Calculated properties

Formula	Space group	System	Functional	Result
ScAlN₂	P3m1, no. 156	-	GW (G₀W₀@PBEsol)	calculated minimum direct band gap 4.556 eV
Sr2MnO3Cl	P4/nmm	spins ferromagnetic	DFT (PBEsol)	ΔHf -2.5 eV/atom
Cr₂SbTe	P6̄m2, no. 187	-	DFT (PBEsol)	calculated electronic band gap 0.0 eV
ScCoTe	F4̄3m, no. 216	-	DFT (PBEsol)	cell volume per atom 18 Å³ per atom